First-principles data

Measurements on Ag2S (low-temperature monoclinic, P21/c) find a band gap of 1.0 eV (298 K). r²SCAN gives silver sulfide (Ag2S) (space group P2_12_12_1, no. 19) a calculated energy band gap of 0.00 eV.
PET-OMAD-S (machine-learned potential) gives HfScNi4Si4 (space group Cmmm) a transverse sound velocity vt of the polycrystalline aggregate of 3.004 km/s and a ΘD (elastic) of 422.1 K.
HSE06 predicts that NbVF6 (space group I4/mmm) (+0.5% uniaxial strain along [110]) has a mean atomic volume of 16.6 Å3/atom.
SevenNet-0+D3(BJ) (machine-learned potential) gives ordered Sr0.5Ca0.5I2 (space group P2/m, no. 10) (+1% biaxial strain parallel to (100)) a lowest zone-center optical phonon frequency (negative if imaginary) of 33.51 1/cm.